TaRu3AlZn in I4/mmm by HSE06 → compression modulus 230 GPa
monoclinic Li2ScBiTe4 in P2/m, No. 10 by PBEsol → compression modulus 36 GPa
orthorhombic SrRhNi in Imma, No. 74 by PBEsol → compression modulus 108 GPa
monoclinic Ra2SrSeS2 in C2/c, No. 15 by PBEsol → compression modulus 43 GPa
Na2Fe2OS2 in I4/mmm by CHGNet 0.3.0 (machine-learned potential) → compression modulus 50 GPa
LiCaRuGa3 in R3m by PET-OMAD-S (machine-learned potential) → compression modulus 82 GPa
monoclinic PoTe3Cl4 in Cm, No. 8 by optPBE-vdW → compression modulus 12 GPa
rhombohedral Ga5N2AsSb2 in R3m, No. 160 by PBEsol → compression modulus 70 GPa
tetragonal ZrTi2InC in P4/mmm, No. 123 by HSE06 → compression modulus 157 GPa
hexagonal KBeAs in P-6m2, No. 187 by HSE06 → compression modulus 43 GPa
rhombohedral LaYO2 in R-3m, No. 166 by SevenNet-0+D3(BJ) (machine-learned potential) → compression modulus 106 GPa
SrSn2N2 in R-3m by rev-vdW-DF2 → compression modulus 42 GPa
monoclinic Sn3S5Se in Cm, No. 8 by rVV10 → compression modulus 36 GPa
orthorhombic Al2BiSbO8 in Cmmm, No. 65 by r2SCAN → compression modulus 213 GPa
orthorhombic ordered Mg0.875Hg0.125O in Pmmm, No. 47 by PET-MAD-S 1.6 (machine-learned potential) → compression modulus 151 GPa
BaMgB2O5 in C2 by SevenNet-0+D3(BJ) (machine-learned potential) → compression modulus 54 GPa